Formula  Symmetry  System  Functional  Remark  Result
S-site N in free-standing 2H-WS2 single layer  -  -  HSE06  such values missed their lab check  trap level Et − Ev (+/0) -0.12 eV; trap depth Ec − Et (+/0) 2.48 eV; (+1/0) transition level referenced to vacuum -6.23 eV; trap level Et − Ev (0/-) 1.02 eV; trap depth Ec − Et (0/-) 1.34 eV; (0/-1) transition level referenced to vacuum -5.09 eV
adatom of H on free-standing monolayer MoS2 (2H) under 4% biaxial tension  -  -  r2SCAN+rVV10  a shallow level, mostly set by the cell's size; depends on the cell's size; such values missed their lab check  trap level Et − Ev (+/0) 0.46 eV; trap depth Ec − Et (+/0) 0.42 eV; (+1/0) transition level referenced to vacuum -5.44 eV
free-standing 1T-SnS2 monolayer with C at the Sn site  -  -  dielectric-dependent range-separated hybrid r2SCAN  such values missed their lab check  trap level Et − Ev (0/-) 3.01 eV; trap depth Ec − Et (0/-) 0.57 eV; (0/-1) transition level referenced to vacuum -5.01 eV; trap level Et − Ev (2+/0) 1.28 eV; trap depth Ec − Et (2+/0) 2.30 eV; (+2/0) transition level referenced to vacuum -6.75 eV
wurtzite AlN  P63mc  Y on Al's site next to a vacancy of Al, net spin 2 μB at charge -1 and 1 μB at charge -2, in a metastable form at charge -1  r²SCAN  this method missed its lab check  trap level Et − Ev (-/2-) 1.69 eV; trap depth Ec − Et (-/2-) 3.22 eV
2H-WSe2  -  Bi replacing W (BiW)  DD-RSH-CAM  spin-orbit coupling matters here, and is left out; a lower state may be missing; this method missed its lab check  trap level Et − Ev (0/-) 0.56 eV; trap depth Ec − Et (0/-) 0.95 eV
2H-MoSe2  -  interstitial O atom (O(i))  r2SCAN+rVV10 with HSE06 band edges  a lower state may be missing; a charge may not be stable  trap level Et − Ev (0/-) 1.32 eV; trap depth Ec − Et (0/-) 0.07 eV
ZB InAs  -  Pb replacing In (PbIn)  r2SCAN+rVV10 with HSE06 band edges + a hydrogenic model with r2SCAN's band mass  spin-orbit coupling matters here, and is left out; this method missed its lab check  trap level Et − Ev (+/0) 0.42 eV; trap depth Ec − Et (+/0) 0.00 eV
3C-SiC  -  interstitial Zn atom (Zn(i))  DD-RSH-CAM + a hydrogenic model with r2SCAN's band mass  a lower state may be missing; this method missed its lab check  trap level Et − Ev (2+/+) 2.27 eV; trap depth Ec − Et (2+/+) 0.17 eV; trap level Et − Ev (+/0) 2.40 eV; trap depth Ec − Et (+/0) 0.04 eV
monoclinic ZrO2  -  interstitial Zn atom (Zn(i))  r2SCAN with HSE06 band edges  a lower state may be missing; the host's gap may be too narrow  trap level Et − Ev (2+/0) 4.09 eV; trap depth Ec − Et (2+/0) 1.12 eV
HfO2  Pca21  interstitial Ar  DD-RSH-CAM  the carriers may be the host's own; a lower state may be missing; this method missed its lab check  trap level Et − Ev (0/2-) 5.79 eV; trap depth Ec − Et (0/2-) 1.31 eV
interstitial Ti inside the layer in free-standing monolayer 2H-MoTe2  -  -  rev-vdW-DF2  such values missed their lab check  trap level Et − Ev (-/2-) 1.55 eV; trap depth Ec − Et (-/2-) -0.45 eV; (-1/-2) transition level referenced to vacuum -3.53 eV
hexagonal GaN  -  interstitial O atom (O(i)), lowest-energy configuration for each charge state  DD-r2SCAN  the same atoms are lower as another defect; not checked against measurements  trap level Et − Ev (+/0) 1.39 eV; shift per unit pressure of the (+1/0) defect level measured from the valence band edge, ET − EV -11 meV/GPa; ∂(E_CBM − ε(+1/0))/∂P 49 meV/GPa